First-principles data

Q: What does optB88-vdW//rev-vdW-DF2 give for an adsorbed layer of CHC on Si-terminated TaSi₂(10-12) (simulation cell of 1.53 nm² in the surface plane) (remark: not checked against measurements; the surface itself rearranges; lies above a mixture of thinner and denser layers in rev-vdW-DF2)?
A: The ΔEf per adsorbate at 7.9 nm^-2 vs. CH₄(g) and H₂(g), mean is 2.97 eV, the ΔEf per adsorbate at 9.8 nm^-2 vs. CH₄(g) and H₂(g), mean is 3.15 eV and the ΔEf per adsorbate at 10.5 nm^-2 vs. CH₄(g) and H₂(g), mean is 3.25 eV.

Task: estimate the RPBE//rev-vdW-DF2 result for Al adlayer on the Mo(110) surface (simulation cell of 1.12 nm² in the surface plane) (remark: not checked against measurements).
Answer: adsorbate formation energy averaged over the layer, 0.9 nm⁻², taking Al(s) as the zero of energy for Al -0.36 eV, adsorbate formation energy averaged over the layer, 10.7 nm⁻², taking Al(s) as the zero of energy for Al -0.78 eV, adsorbate formation energy averaged over the layer, 12.5 nm⁻², taking Al(s) as the zero of energy for Al -0.76 eV and adsorbate formation energy averaged over the layer, 14.3 nm⁻², taking Al(s) as the zero of energy for Al -0.73 eV